Computed values

Q: What does transition-state theory on optB88-vdW//r²SCAN+rVV10 (no better than guessing on published processes) give for the initial uptake of (cyclopentadienyl)tris(dimethylamido)hafnium with no inhibitor on bare Cu(111) versus 4H-SiC(0001), with one OH on each top Si atom (precursor at 10 Pa) (remark: r2SCAN+rVV10 missed its lab check on sticking probabilities; first steps on ideal surfaces, not a film's selectivity; this approach missed its lab check on selectivity; uptake on Cu(111) may be too high; uptake on hydroxylated SiC may be too high)?
A: The log10 of the uptake rate on Cu(111) over that on hydroxylated SiC (150 °C) is 0.0, the log10 of the uptake rate on Cu(111) over that on hydroxylated SiC (250 °C) is 0.1 and the log10 of the uptake rate on Cu(111) over that on hydroxylated SiC (350 °C) is 0.3.